According to DFT (r2SCAN), WO3(001) surface in P2_1/c, #14 has a surface energy of 0.42 J/m2. According to r2SCAN+rVV10, K2Pb2Te3(310) surface in I2_13, #199 (remark: perhaps lowered by a distortion) has a surface energy of 0.37 J/m2. At the DFT (r2SCAN) level, Pb3ZnTi4O12(01-12) surface in R3, #146 shows a surface energy of 0.87 J/m2. At the DFT (r2SCAN) level, CuBe3AlO5(10-10) surface in P6_3mc, #186 (remark: may be polar) shows a surface energy of 2.02 J/m2.